First-principles data

AuNiPdTi (#119), (100)-oriented surface, 11.5 Å film / optB86b-vdW / density of states within about 0.2 eV of the Fermi energy 0.712 states/eV per atom
AgMgSr, (100) thin film, about 9 Å thick (on the ordered crystal's own axes), with Cd for the outermost Ag / GGA-PBEsol / density of states within about 0.2 eV of the Fermi energy 0.798 states/eV per atom
AlCo (#198), (001)-oriented surface, 6.8 Å film / GGA-PBEsol / density of states within about 0.2 eV of the Fermi energy 0.927 states/eV per atom / spin polarization ratio near the Fermi energy -60.52 % / largest on-site spin moment 0.969 μB
Hf4VC5, (001) film, about 11 Å thick ({100} on the underlying cubic axes), with Ge for the outermost C / GGA-PBEsol / density of states within about 0.2 eV of the Fermi energy 0.525 states/eV per atom
PtCo2Si2, (100) thin film, about 13 Å thick (on the ordered crystal's own axes), with Ir for the outermost Co / HSE / density of states within about 0.2 eV of the Fermi energy 0.440 states/eV per atom
NbTi (#129) / GGA-PBEsol / density of states within about 0.2 eV of the Fermi energy 1.669 states/eV per atom / mean Fermi speed 3.272 10⁵ m/s
VTe2 (R3m) / LDA / density of states within about 0.2 eV of the Fermi energy 0.823 states/eV per atom / mean Fermi speed 2.008 10⁵ m/s / spin polarization ratio near the Fermi energy -19.40 % / largest on-site spin moment 0.539 μB
RuRe3 (#44) / r²SCAN / density of states within about 0.2 eV of the Fermi energy 0.673 states/eV per atom / mean Fermi speed 5.158 10⁵ m/s
Zr3O (#167), (10-10)-oriented surface, 4.8 Å film / r²SCAN / density of states within about 0.2 eV of the Fermi energy 0.815 states/eV per atom
Cu7Ag3 (#99), (110)-oriented surface, 3.9 Å film / HSE (remark: doubtful) / density of states within about 0.2 eV of the Fermi energy 0.225 states/eV per atom
BaPdP (P63/mmc), (11-20) surface, 10.4 Å film / HSE (remark: doubtful) / density of states within about 0.2 eV of the Fermi energy 0.557 states/eV per atom
Sc4FeCo3 (I4/mmm) / PBEsol+SOC / density of states within about 0.2 eV of the Fermi energy 0.614 states/eV per atom
PdNbSi (#62), (110)-oriented surface, 8.1 Å film / GGA-PBEsol / density of states within about 0.2 eV of the Fermi energy 0.703 states/eV per atom
Mg3RhAl3Si2 (P-62m) / HSE (remark: doubtful) / density of states within about 0.2 eV of the Fermi energy 0.331 states/eV per atom
Cu2Au3Ge (#123) / LDA / density of states within about 0.2 eV of the Fermi energy 0.321 states/eV per atom
Al5ZrSc2 (#139), (100)-oriented surface, 10.2 Å film / GGA-PBEsol / density of states within about 0.2 eV of the Fermi energy 0.589 states/eV per atom
L12 SnPt3 (#221), (111)-oriented surface, 6.9 Å film / HSE / density of states within about 0.2 eV of the Fermi energy 0.634 states/eV per atom
SnNb8 (#139) / HSE12 / density of states within about 0.2 eV of the Fermi energy 0.779 states/eV per atom
ScLa2Ge2 (#127), (100)-oriented surface, 7.5 Å film / r²SCAN / density of states within about 0.2 eV of the Fermi energy 1.250 states/eV per atom
Sn8AgAu6 (#148), (11-20)-oriented surface, 8.1 Å film / r2SCAN+SOC (remark: doubtful) / density of states within about 0.2 eV of the Fermi energy 0.366 states/eV per atom
TaNb2Mo3 (P4/mmm), (110) surface, 6.8 Å film / HSE / density of states within about 0.2 eV of the Fermi energy 0.911 states/eV per atom
Rh3GeBi2 (#36), (010)-oriented surface, 10.1 Å film / r²SCAN (remark: doubtful: the cell, or its vacuum, may be too small for this result) / density of states within about 0.2 eV of the Fermi energy 0.493 states/eV per atom
W4B3 (#12), (110)-oriented surface, 11.8 Å film / r2SCAN+SOC / density of states within about 0.2 eV of the Fermi energy 0.458 states/eV per atom
Ru2LaP2 (#139) / GGA-PBEsol / density of states within about 0.2 eV of the Fermi energy 0.494 states/eV per atom
NiPdLa4 (#124), (101)-oriented surface, 7.1 Å film / r²SCAN / density of states within about 0.2 eV of the Fermi energy 0.988 states/eV per atom
TiSTe (P2/m), sheet, 1 layer / rMS-RPBEl / density of states within about 0.2 eV of the Fermi energy 0.247 states/eV per atom
RuIr (Pmma), (001) surface, 4.7 Å film / GGA-PBEsol (remark: doubtful) / density of states within about 0.2 eV of the Fermi energy 1.085 states/eV per atom
MgAgF4 (P21/c), (001) surface, 8.1 Å film / HSE12 / density of states within about 0.2 eV of the Fermi energy 0.307 states/eV per atom
Y3Ag2Si4 (C2/m), (010) surface, 8.4 Å film / r²SCAN / density of states within about 0.2 eV of the Fermi energy 0.307 states/eV per atom
FeNaH3 (#194) / HSE (remark: doubtful: the run may have ended in a false, metastable or unconverged electronic or spin state) / density of states within about 0.2 eV of the Fermi energy 0.184 states/eV per atom / spin polarization ratio near the Fermi energy -60.50 % / largest on-site spin moment 2.243 μB
Al2NiIr2Ru3 (#123), (110)-oriented surface, 9.6 Å film / HISS / density of states within about 0.2 eV of the Fermi energy 0.634 states/eV per atom
NiMg5 (#123), (101)-oriented surface, 9.0 Å film / r²SCAN (remark: doubtful) / density of states within about 0.2 eV of the Fermi energy 0.469 states/eV per atom